Formula	Case	Theory	Remark	Doublet-state electronic energy with respect to the quartet state [eV]
gaseous MoCp2(OH)2⁻	quartet, rearranged, anion of: bis(cyclopentadienyl)dihydroxomolybdenum	r2SCAN-D4//ωB97X-D3(BJ)	a ground state's spin is unsure	0.02
gaseous Ti(OH)	name: hydroxotitanium	ωB97M-V//ωB97X-D3(BJ)	the doublet is spin-contaminated, so the true gap may differ much; a ground state's spin is unsure	0.05
gaseous VOCl⁻	quartet, anion of: chlorooxovanadium	ωB97M-V//ωB97X-D3(BJ)	the doublet is spin-contaminated, so the true gap may differ much	0.40
gaseous Co(MeCp)⁻	quartet, anion of: (methylcyclopentadienyl)cobalt	B2GP-PLYP-D3(BJ)//ωB97X-D3(BJ)	the doublet is spin-contaminated, so the true gap may differ much	0.28
gaseous Pd(OH)2⁺	quartet, cation of: dihydroxopalladium	r2SCAN-D4//ωB97X-D3(BJ)	the doublet is spin-contaminated, so the true gap may differ much	0.26
gaseous Mo(dmae)2⁺	quartet, cation of: bis(2-dimethylaminoethoxo)molybdenum	ωB97M-V//ωB97X-D3(BJ)	the doublet is spin-contaminated, so the true gap may differ much	0.51
gaseous Ru(OH)2⁺	quartet, cation of: dihydroxoruthenium	PBE0-D3(BJ)//ωB97X-D3(BJ)	a ground state's spin is unsure	0.29
gaseous CoCp(CNMe)⁺	quartet, cation of: (cyclopentadienyl)(methyl isocyanide)cobalt	r2SCAN-D4//ωB97X-D3(BJ)	the doublet is spin-contaminated, so the true gap may differ much	0.11
gaseous IrCl(OH)	name: chloro(hydroxo)iridium	PBE0-D3(BJ)//ωB97X-D3(BJ)	the doublet is spin-contaminated, so the true gap may differ much	0.28
gaseous RhHCl2⁺	quartet, rearranged, cation of: dichlorohydridorhodium	B2GP-PLYP-D3(BJ)//ωB97X-D3(BJ)	-	0.24
gaseous Co(acac)⁻	quartet, anion of: (acetylacetonato)cobalt	PBE0-D3(BJ)//ωB97X-D3(BJ)	the doublet is spin-contaminated, so the true gap may differ much	0.29
gaseous IrMeF2⁺	quartet, cation of: difluoro(methyl)iridium	B2GP-PLYP-D3(BJ)//ωB97X-D3(BJ)	the doublet is spin-contaminated, so the true gap may differ much	0.43